Computed values

[r2SCAN meta-GGA] C-on-Si substitutional center near the interface of SiO2 with the polar basal planes of 4H-SiC, 0.9 Å into the amorphous SiO2 from interface 2, the C face, (000-1), of 4H-SiC against SiO2, at a site bonded to 1 C + 3 O (remark: one site in one model; shallow levels aren't counted): q (stable for all EF in the 4H-SiC gap) = 0.00 e